Computed values

## CaTi₂O₄Cl₂ (I4/mmm, No. 139)
rev-vdW-DF2 results
formation energy per atom: -2.83 eV atom⁻¹

## CaAl₂Se₄ (Cccm, No. 66)
r²SCAN results
volume per atom: 25.4 Å^3/atom

## aluminum on a film of 2 ZnSe atomic layers on (110)-oriented GaAs
Our DFT code (r2SCAN) results
Schottky barrier height for electrons: 1.00 eV

## InSnAsO₆(101̄1) slab (P312, No. 149)
r2SCAN+rVV10 results
remark: may be polar
surface formation energy: 1.32 J/m²

## Ruddlesden-Popper barium orthostannate (I4/mmm, No. 139)
r²SCAN results
formation energy per atom: -2.61 eV atom⁻¹

## NV (charge state −1, side C ×3) in zinc-blende SiC under an applied strain of (−2, −2, +1)%
r2SCAN with broken-symmetry determinants results
triplet-to-singlet excitation energy: 0.17 eV

## H₂N–Si(NH)–Si–CH₃ surface dimer under +0.5% strain
GGA-PBE results
destabilization energy from strain and crowding: 1.12 eV per dimer
ionization energy: 3.08 eV

## CePa₂(101̄0) slab (P6/mmm, No. 191)
GGA-PBE results
E_vac − EF: 3.53 eV

## NpGe₃ (Pm3̄m, No. 221)
r²SCAN results
ρ_calc: 9.82 g/cm³
energy relative to competing phases: 33 meV/atom
cohesive energy Ec: 4.35 eV atom⁻¹
total DOS at the Fermi energy: 0.63 per eV per atom

## Ag₂Pt₂O₃ (I4₁/amd, No. 141)
r²SCAN results
ρ_calc: 10.41 g/cm³
energy relative to competing phases: 93 meV/atom
cohesive energy Ec: 3.99 eV atom⁻¹

## junction formed by annealing 100 nm of Ge containing 8×10¹⁹ cm⁻³ As over a background doping of 1×10¹⁷ cm⁻³ Ga for 0.028 s at 800 °C
VASP (PBE) results
active surface doping concentration: 6.68 10¹⁹ cm⁻³

## Hg₃Te₂(0001) slab (P3̄m1, No. 164)
r²SCAN results
E_vac − EF: 5.98 eV

## Rh₃Pd-covered Ru(0001) at P = 2000 Pa and T = 160 °C
RPBE results
energy of the most favorable exchange with the second layer: 0.57 eV
O + H reaction barrier: 1.21 eV
OH + H activation energy (Ea): 0.90 eV

## Cu: the Cu(111) surface with 1 Cl, 2 O and 1 H added, structure a87f84
Our DFT code (PBEsol) results
energy referenced to the starting point: -0.54 eV

## Ni₃Zn₂Ge₂ (R3̄m, No. 166)
r²SCAN results
formation energy per atom: -0.21 eV atom⁻¹

## ZnIr₂Se₄ (C2/m, No. 12)
HSE results
computed direct gap Eg^dir: 0.70 eV